Computed values

crystal & theory & remark & Φ$_{Bn}$ [eV] & Φ$_{Bp}$ [eV] \\
\hline
Pnma Nb$_2$C(100) on top of R$\bar{3}$m BaGeF$_6$(11$\bar{2}$0), lattice match 2 & r2SCAN+rVV10 with HSE06 band edges & this method failed a lab check: a barrier's change between two metals on one substrate & 0.804 & 7.75 \\
WSe$_2$ monolayer supported on W(100) & r2SCAN+rVV10 with HSE06 band edges & this method failed a lab check: a barrier's change between two contacts, against spectra & 0.691 & 1.06 \\
Pmmn CuTe(001) on top of R$\bar{3}$m CdCl$_2$(0001) & r2SCAN+rVV10 with HSE06 band edges & this method failed a lab check: a barrier's change between two metals on one substrate & 0.851 & 4.01 \\
P6$_3$/mmc Ti$_3$AlC$_2$(0001) on top of Fm$\bar{3}$m MgO(100) & r2SCAN+rVV10 with HSE06 band edges & this method failed a lab check: a barrier's change between two metals on one substrate & 2.21 & 4.48 \\
Pm$\bar{3}$m TiRu(100) on top of Pm$\bar{3}$m BaSnO$_3$(100), lattice match 2 & r2SCAN+rVV10 with HSE06 band edges & this method failed a lab check: a barrier's change between two metals on one substrate & -0.939 & 3.52 \\
Fm$\bar{3}$m Pt(111) on top of Fm$\bar{3}$m PbF$_2$(111), lattice match 2 & r2SCAN+rVV10 with HSE06 band edges & this method failed a lab check: a barrier's change between two metals on one substrate & 3.24 & 2.19 \\
I4/mmm WSi2(001) on P63mc AlN(10-10) & r2SCAN+rVV10 with HSE06 band edges & this method failed a lab check: a barrier's change between two metals on one substrate & 2.23 & 3.41 \\
I41md NbAs(103) on F-43m ZnS(110), fit 2 & r2SCAN+rVV10 with HSE06 band edges & this method failed a lab check: a barrier's change between two metals on one substrate & 1.53 & 1.88 \\